First-principles data

Rh4Sn3As [Pm], Pd substituting for Rh (next to 1 As, 2 Rh and 5 Sn), 1 in 16 / r²SCAN / density of electronic states g(E) within roughly 0.4 eV on either side of the Fermi level 0.381 states/eV per atom
AsGa<sub>4</sub>In<sub>3</sub>Sb<sub>6</sub> [Cm], Ge incorporated on the Sb sublattice (site 1 of 6), 1 in every 18 substituted / OFR2 (remark: doubtful: it includes the strain energy of another functional's geometry) / substitution energy 0.49 eV
Cd<sub>4</sub>MnS<sub>4</sub>Se (100) surface [I-4], 9.2 Å thick / r²SCAN / ionisation energy 5.46 eV
Ca2BiS [R-3m] / r²SCAN / density of electronic states g(E) within roughly 0.4 eV on either side of the Fermi level 0.277 states/eV per atom
CuNi<sub>2</sub>Te<sub>6</sub> [C2/m] / HISS+SOC / calculated electronic band gap 0.00 eV
AsRhZr [P31m], neutral Rh-site vacancy, 27-atom host supercell, chemical potentials taken from the elemental phases / r²SCAN / formation energy E<sub>f</sub> 1.25 eV
AgCdLiSSe<sub>3</sub>Si [P1] / PBEsol / threshold energy for strong absorption (10 per micrometer) 2.503 eV / reflectance (589 nm) 25.57 % / n(589 nm) 3.031 / optical extinction coefficient at a wavelength of 589 nm 0.203 / n(193 nm) 2.180 / optical extinction coefficient at a wavelength of 193 nm 1.790
Mg<sub>2</sub>NbPd<sub>3</sub> [P4/mmm] / OFR2 / density of electronic states g(E) within roughly 0.2 eV on either side of the Fermi level 0.409 states/eV per atom